{"formula": "cubic AuAl2 (gold dialuminide)", "sg": "Fm-3m, No. 225", "case": "point defect P_i, energetically preferred kick-out site, P on the Au site with the Au atom pushed off-lattice, P coordinated by 8 Al", "xc": "r2SCAN meta-GGA", "d_min(P-Al) [Å]": 2.56, "off-centre distance of phosphorus from the closest ideal gold site (vacated) [Å]": 0.22}